Ge$_{3}$NbN$_{5}$ in P$\bar{3}$m1, no. 164 | r2SCAN | luminous transmittance in daylight (200 nm film) 7 % | plasmonic FOM (−Re ε/Im ε) at 555 nm 0.00 | R at 555 nm 26 % | difference in reflectivity between polarization directions at a wavelength of 555 nm 0 points